First-principles data

| Formula | Case | Theory | Remark | Quadrupole coupling C_Q of ¹⁷O [MHz] |
|---|---|---|---|---|
| amorphous-phase InGaZnO4 | O atom (bonded to 2 Ga and 1 Zn; 3.03 Å from the defect) at interstitial H (charge -1; as H on metal; nearest metals Zn at 1.7 Å, Zn at 1.7 Å, In at 2.6 Å, Ga at 3.3 Å and Zn at 3.3 Å) | HSE06 on r²SCAN geometries | such values missed their lab check; a learned potential made the glass; usually not the lowest form at this charge | 4.60 |